Calculations on CuFeRh2O5 (R3m, rhombohedral) with r²SCAN+U yield a heat of formation of -1.1 eV/atom.